Calculated properties

Task: estimate the DFT-PBEsol result for Nb2AsP (space group Pc, no. 7).
Answer: min. optical phonon freq. at Γ (imag. as negative) 139.0 cm⁻¹

Q: What does DFT-PBEsol give for BaSrAl2Ga2O8 (space group P-3, no. 147) (under biaxial strain of -0.5% in the (0001) plane)?
A: The min. optical phonon freq. at Γ (imag. as negative) is 62.24 cm⁻¹, the average ε∞ is 3.321, the orientationally averaged refractive index in the long-wavelength limit is 1.822 and the linear birefringence (e-ray index minus o-ray index) is -0.049.

Task: estimate the SevenNet-0 (machine-learned potential) result for Lu2RuAgC (space group P4/mmm, no. 123).
Answer: min. optical phonon freq. at Γ (imag. as negative) -79.16 cm⁻¹

Task: estimate the MACE-MPA-0 (machine-learned potential) result for CaAl2B2O7 (space group R32, no. 155).
Answer: min. optical phonon freq. at Γ (imag. as negative) 55.01 cm⁻¹

Q: What does DFT-PBEsol give for Cd2SSe (space group Pmn2_1, no. 31)?
A: The min. optical phonon freq. at Γ (imag. as negative) is 38.17 cm⁻¹, the average κL at 300 K is 8.226 W/m-K and the orientation-averaged phonon thermal conductivity at 300 K for isotopically pure material is 8.447 W/m-K.

Q: What does MACE-MPA-0 (machine-learned potential) give for CaCdAg4 (space group F-43m)?
A: The min. optical phonon freq. at Γ (imag. as negative) is 35.38 cm⁻¹.

Q: What does DFT-PBEsol give for Be2Cd2HgS5 (space group R3m, no. 160)?
A: The min. optical phonon freq. at Γ (imag. as negative) is 19.07 cm⁻¹.

Q: What does MACE-MPA-0 (machine-learned potential) give for CuIn (space group P6_3/mmc, no. 194) (+3% [1-100] uniaxial strain, lateral dimensions fixed)?
A: The min. optical phonon freq. at Γ (imag. as negative) is 84.78 cm⁻¹.

Q: What does CAM-B3LYP give for Sr2CrNbO6 (space group C2/m, no. 12) (remark: not the ground state)?
A: The min. optical phonon freq. at Γ (imag. as negative) is 29.01 cm⁻¹.

Task: estimate the DFT-PBEsol result for LaIrGa3 (space group I4mm, no. 107) (fixed LaNiGa3 cell).
Answer: min. optical phonon freq. at Γ (imag. as negative) 61.38 cm⁻¹

Task: estimate the HSE12 result for Zn2ScPd2 (space group C2/m, no. 12).
Answer: min. optical phonon freq. at Γ (imag. as negative) 75.03 cm⁻¹

Task: estimate the DFT-r2SCAN result for SnGe5C2 (space group R3m) (-0.75% biaxial strain in the (0001) plane).
Answer: min. optical phonon freq. at Γ (imag. as negative) 53.49 cm⁻¹

Q: What does rVV10 give for orthorhombic SiS2 (space group Ibam, no. 72)?
A: The min. optical phonon freq. at Γ (imag. as negative) is 82.02 cm⁻¹.

Q: What does DFT-r2SCAN give for IrPt2Ni (space group Pmmm, no. 47) (remark: doubtful)?
A: The min. optical phonon freq. at Γ (imag. as negative) is 63.71 cm⁻¹.

Q: What does DFT-PBEsol give for CdMg2Se2Te (space group Cmc2_1, no. 36)?
A: The min. optical phonon freq. at Γ (imag. as negative) is 37.80 cm⁻¹, the average ε∞ is 5.857, the average κL at 300 K is 3.807 W/m-K, the orientation-averaged phonon thermal conductivity at 300 K for isotopically pure material is 3.886 W/m-K and the orientationally averaged refractive index in the long-wavelength limit is 2.420.

Task: estimate the DFT-HSE06 result for Ba2AgCu (space group R3m, no. 160).
Answer: min. optical phonon freq. at Γ (imag. as negative) 45.55 cm⁻¹

Q: What does PET-OMAD-S (machine-learned potential) give for Cd3Pt4Ag (space group I4/mmm)?
A: The min. optical phonon freq. at Γ (imag. as negative) is 73.04 cm⁻¹.

Q: What does PET-MAD-S 1.6 (machine-learned potential) give for Au2AgZn (space group P4mm, no. 99) (remark: doubtful: it relaxed to a cell whose proportions differ from the given one's by over 8%)?
A: The min. optical phonon freq. at Γ (imag. as negative) is 55.44 cm⁻¹.

Q: What does PET-OMat-S (machine-learned potential) give for V3PtB4 (space group Pmmm)?
A: The min. optical phonon freq. at Γ (imag. as negative) is 116.1 cm⁻¹.

Task: estimate the DFT-r2SCAN result for ScAl4N5 (space group I-4m2, no. 119) (uniaxial [100] strain of -1.5%).
Answer: min. optical phonon freq. at Γ (imag. as negative) 138.7 cm⁻¹, average κL at 300 K 102.3 W/m-K, phonon thermal conductivity κph in the plane normal to c at 300 K 132.4 W/m-K and orientation-averaged phonon thermal conductivity at 300 K for isotopically pure material 102.4 W/m-K

Q: What does DFT-r2SCAN give for GaSb (sheared by +2.4% between the [001] and [110] axes)?
A: The min. optical phonon freq. at Γ (imag. as negative) is 220.0 cm⁻¹.

Task: estimate the r²SCAN+rVV10 result for PdSe2 (space group P21/c) (+2% biaxial strain in the (001) plane, other dimensions held).
Answer: min. optical phonon freq. at Γ (imag. as negative) 78.63 cm⁻¹

Task: estimate the PBEsol+D3(BJ) result for SrBaNI (space group P-6m2, no. 187).
Answer: min. optical phonon freq. at Γ (imag. as negative) 37.54 cm⁻¹

Task: estimate the PET-OMat-S (machine-learned potential) result for Y2PtAg (space group Amm2, no. 38).
Answer: min. optical phonon freq. at Γ (imag. as negative) 75.87 cm⁻¹